Simulation summary

Within DD-PBE0 on HSE06 geometries, an interstitial H atom (H(i)) in zinc blende gallium arsenide in F-43m (charge 0, spin 1/2, about C3v symmetry, nucleus: As with 4 Ga at 2.43 to 2.45 Å, 4.58 Å from the atom with the most spin, mean of 3 alike) (remark: this charge is never the stable one; the isotropic part lacks core polarization) is found to have an A_iso(⁷⁵As) of 43.0 MHz and a b(⁷⁵As) (anisotropic hf term, A∥ = a + 2b) of 7.54 MHz.